Calculated properties

DFT-LDA predicts that a (100) film of Sr4As2O (approximately 7 Å thick, indexed in the unit cell of the ordered structure) has a calculated band-gap energy of 0.00 eV.